We ran HSE on a N-on-O substitution (next to 1 V) in CaV2O5 (space group Pmmn) (1 in 20) (remark: not the ground state) and found that its calculated max. energy gap near EF is 2.910 eV, its calculated E_LUMO − E_HOMO is 2.910 eV, its net magnetic moment of the simulation cell (spin only) is 7 μ_B and its maximum site-projected spin moment is 0.777 μ_B.

We ran GGA-PBEsol on EuS2 (space group Immm) and found that its electronic DOS in a window of about ±0.4 eV centered on the Fermi energy is 1.479 states/eV per atom, its degree of spin polarisation around EF is 95.56 % and its maximum site-projected spin moment is 6.230 μ_B.

We ran HSE on a neutral In vacancy defect (next to 4 Au, 3 Sb and 3 Sn) in Au4In3SnSb4 (space group Cm) (36-atom cell) and found that its electronic DOS in a window of about ±0.4 eV centered on the Fermi energy is 0.322 states/eV per atom.

We ran r2SCAN+SOC on neutral Al on the Ti site (6-fold site) in Ti3Ta2Al2C3 (space group R-3m) (40-atom cell, from the pure elements) and found that its formation enthalpy is 2.88 eV.

We ran HSE on a Cd-on-Li substitution in LiSrBi (space group P4/nmm) (1 in 8) (remark: doubtful: it includes the strain energy of another functional's geometry) and found that its substitutional energy is 1.47 eV.

When Co3Ni (space group P63/mmc) is calculated with vdW-DF2, the electronic DOS in a window of about ±0.4 eV centered on the Fermi energy is 0.920 states/eV per atom, the degree of spin polarisation around EF is -52.72 % and the maximum site-projected spin moment is 1.600 μ_B.

We ran N12 on Li7Mg5Ni4Ag2 (space group Cm) (remark: doubtful: it includes the strain energy of another functional's geometry) and found that its enthalpy of formation is 0.04 eV/atom.

When Pb7S6Te (space group R-3m) is calculated with DFT-LDA, the enthalpy of formation is -0.57 eV/atom.

We ran GGA-PBEsol on a neutral Nb-on-Ir antisite (next to 11 Ir and 1 Nb) in NbIr8 (space group I4/mmm) (27-atom cell) and found that its electronic DOS in a window of about ±0.4 eV centered on the Fermi energy is 0.890 states/eV per atom.

We ran r2SCAN-L on a Cd-on-Ta substitution (6-fold site) in Ta3B2 (space group P4/mbm) (1 in 24) and found that its electronic DOS in a window of about ±0.4 eV centered on the Fermi energy is 0.317 states/eV per atom.

We ran HSE12s on CdS (space group R3m) and found that its calculated Eg is 2.27 eV. In the lab, CdS (P63mc) shows a band gap of 2.42 eV (bulk).

When the InAl2P2Sb(100) surface (space group I-4m2) (8.2 Å film) is calculated with mBEEF, the ionization energy is 5.36 eV.

We ran GGA-PBEsol on a vanadium-on-Cu substitution in C16 Al2Cu (6.25% V) and found that its electronic DOS in a window of about ±0.4 eV centered on the Fermi energy is 0.390 states/eV per atom.

We ran PET-MAD-S 1.6 (machine-learned potential) on the YAu2(001) surface (space group I4/mmm) (13.4 Å film) and found that its surface formation energy is 1.24 J/m^2.

We ran r2SCAN+rVV10 on the HfB12(001) surface (space group Fm-3m) (3.7 Å film) (remark: doubtful: it includes the strain energy of another functional's geometry) and found that its surface formation energy is 4.07 J/m^2.

We ran HSEsol on the Co5Pt2(001) surface (space group C2/m) (11.4 Å film) and found that its net magnetization is 1.58 μB per atom.

We ran r2SCAN+D3(BJ) on ZrTiSn2Se8 (space group P2) and found that its ΔE_mix vs. P2/m ZrSn3Se8 and P2/m ZrTi3Se8 is 20.55 meV/atom.

When a N-on-O substitution in SrZnO2 (space group P3121) (1 in 18) is calculated with vdW-DF2, the net magnetic moment of the simulation cell (spin only) is 1 μ_B and the maximum site-projected spin moment is 0.500 μ_B.

We ran HSE06+D3(BJ) on an isolated sheet of SbSeCl (space group P21/m) (3 layers) and found that its electron affinity χ is 4.88 eV.

We ran GGA-PBEsol on Nb2Mn2Ru2AlGa (space group P-4m2) and found that its electronic DOS in a window of about ±0.4 eV centered on the Fermi energy is 0.844 states/eV per atom, its degree of spin polarisation around EF is -61.18 %, its maximum site-projected spin moment is 0.922 μ_B and its ΔE_mix vs. F-43m NbMnRuGa and F-43m NbMnRuAl is -0.470 meV/atom.

When a Zn-on-Cu substitution in Hf4PdCu (space group Cmmm) (1 in 6) is calculated with r2SCAN+rVV10 (remark: doubtful: it includes the strain energy of another functional's geometry), the substitutional energy is -0.23 eV.

We ran HSE on the (10-10) surface of MgCu5 (space group R32) (3.9 Å film) and found that its electronic DOS in a window of about ±0.2 eV centered on the Fermi energy is 0.296 states/eV per atom.

When neutral Sb on the In site (site 6 of 6) in In6GaP6Sb (space group Cm) (42-atom cell, from the pure elements) is calculated with GGA-PBEsol (remark: doubtful: it relaxed to a cell whose proportions differ from the given one's by over 8%), the formation enthalpy is 2.05 eV.

When Fe substituting for Mg in karrooite (MgTi2O5) (space group Cmcm) (1 in 6) is calculated with DD-RSH-CAM, the calculated E_LUMO − E_HOMO is 3.324 eV, the net magnetic moment of the simulation cell (spin only) is 4 μ_B and the maximum site-projected spin moment is 3.756 μ_B.